Computed values

Os2AlB2 (I4/mmm), (001) surface | DFT (PBE) | vacuum work function 4.22 eV
tetragonal Re2B (No. 140), (211) facet | DFT (PBE) | vacuum work function 4.97 eV
tetragonal RhCsGe (No. 129), (001) facet | DFT (PBE) | vacuum work function 1.64 eV
NaIr2P2 (I4/mmm), (001) surface | r2SCAN meta-GGA | vacuum work function 1.85 eV
orthorhombic Rh3ScBa2 (No. 71), (001) facet | r2SCAN meta-GGA | vacuum work function 1.85 eV
fcc Cs, (111) facet | r²SCAN+rVV10 | vacuum work function 2.14 eV [experimental value: Cs (bcc, Im-3m): work function 1.9 eV (single crystal, (111) face)]
CsPt4Zn2 (P4/mmm), (001) surface | DFT (PBE) | vacuum work function 1.37 eV
hexagonal PdSmP (No. 194), (10-12) facet | r2SCAN meta-GGA | vacuum work function 3.30 eV
Hf5Pt4Bi (Pmmn), (001) surface | r²SCAN+rVV10 | vacuum work function 4.08 eV
orthorhombic AuTa2 (No. 67), (001) facet | r2SCAN meta-GGA | vacuum work function 4.18 eV
tetragonal Ni2BaAs2 (No. 123), (001) facet | r2SCAN meta-GGA | vacuum work function 1.50 eV
tetragonal Au2OsTi2 (No. 139), (001) facet | r²SCAN+rVV10 | vacuum work function 5.13 eV
orthorhombic Ca3Si4 (No. 71), (010) facet | r2SCAN meta-GGA | vacuum work function 1.78 eV
hexagonal Be (No. 194), (0001) facet | r2SCAN meta-GGA | vacuum work function 5.39 eV [experimental value: work function 5.1 eV (single crystal, (0001) face, photoelectric)]
B2 GaRu (No. 221), (211) facet | r2SCAN meta-GGA | vacuum work function 4.61 eV
cubic ThTe (No. 225), (100) facet | r2SCAN meta-GGA | vacuum work function 2.85 eV
tetragonal Ta2Si (No. 140), (101) facet | r2SCAN meta-GGA | vacuum work function 3.98 eV
rhombohedral Hf2PS2 (No. 166), (0001) facet | r2SCAN meta-GGA | vacuum work function 5.34 eV
Pt3Si (Pm-3m), (111) surface | DFT (PBE) | vacuum work function 5.30 eV
1T-ZrTe2 (P-3m1), (0001) surface | DFT (PBE) | vacuum work function 4.89 eV
Hf2CSe MAX phase, (0001) facet | r2SCAN meta-GGA | vacuum work function 5.09 eV
orthorhombic OsN2 (No. 58), (101) facet | r2SCAN meta-GGA | vacuum work function 4.11 eV
tetragonal Pd2YSi2 (No. 139), (103) facet | r2SCAN meta-GGA | vacuum work function 4.12 eV
tetragonal IrRhBa2Sb2 (No. 115), (001) facet | r²SCAN+rVV10 | vacuum work function 2.28 eV
monoclinic OsPS (No. 14), (100) facet | r2SCAN meta-GGA | vacuum work function 4.98 eV
Mg3Au (P63/mmc), (11-23) surface | r2SCAN meta-GGA | vacuum work function 3.67 eV
SrNi12B6 (R-3m), (13-41) surface, no spin | r2SCAN meta-GGA | vacuum work function 4.65 eV
tetragonal WGe2 (No. 139), (101) facet | r²SCAN+rVV10 | vacuum work function 4.99 eV
cubic Pb3In (No. 221), (111) facet | r²SCAN+rVV10 | vacuum work function 3.94 eV
orthorhombic PtIrSi (No. 62), (112) facet | r2SCAN meta-GGA | vacuum work function 5.18 eV
tetragonal Ru2SrAs2 (No. 139), (001) facet | DFT (PBE) | vacuum work function 1.67 eV
ThGe2 (Cmcm), (021) surface | r2SCAN meta-GGA | vacuum work function 4.24 eV